## TaB2 (0001)/rhombohedral InSe (0001) contact
r2SCAN+rVV10 with HSE06 band edges results
remark: this method failed a lab check: a barrier's change between two metals on one substrate
n-SBH: 0.57 eV
p-SBH: 0.55 eV